First-principles data

* monoclinic AsCu3Se4Si2 (Cm, monoclinic): HSE06 V/N 21.0 Å3/atom
* hexagonal CaGa6Ni4 (P-6m2, hexagonal): r²SCAN theoretical density 7.14 g cm⁻³, energy relative to the most stable decomposition products 70 meV atom⁻¹, cohesion energy 3.83 eV/atom, density of states at the Fermi level 0.34 per eV per atom
* HfRuTe (F-43m), (331) surface: r²SCAN (remark: may be polar) surface energy σ 1.59 J/m^2
* cubic CsMoS2 (P-43m, cubic): r²SCAN formation enthalpy -0.91 eV/atom
* orthorhombic NiPtTi2 (Pmmn, orthorhombic): r²SCAN formation enthalpy -0.69 eV/atom
* LuPa3N4 (P4/nmm), (110) surface: PBEsol E_vac − EF 2.28 eV
* Rb4SeS5 (Pmc21): r2SCAN+rVV10 bulk modulus K 19 GPa
* monoclinic B8EuF32Mg3 (C2/m, monoclinic): r2SCAN+rVV10 theoretical density 3.11 g cm⁻³, energy relative to the most stable decomposition products 27 meV atom⁻¹, cohesion energy 5.29 eV/atom
* monoclinic Na3Ni2O6Ta (C2/m, monoclinic): r2SCAN+U+rVV10 smallest vertical gap to the next band up among states near the conduction band edge 0.06 eV, minimum directional electron effective mass 2.10 m_0, maximum directional electron effective mass 16.78 m_0, absolute CBM offset between spin channels 0.17 eV, splitting between the lowest and next conduction bands at the conduction band minimum 0.25 eV, smallest energy separation to the next band among states near the valence band maximum 0.08 eV
* rhombohedral CuLi3O22Ta8 (R3, rhombohedral): r2SCANh calculated energy band gap 2.50 eV
* Mg3AlTe4 (P2/m): HSE06 calculated energy band gap 2.34 eV
* CoOs3Si6 (P-4c2): r²SCAN shear modulus 104 GPa, Young modulus 270 GPa